First-principles data

Pb2MoWO8 in No. 82
functional: PBEsol
volume per atom: 14.8 Å³/atom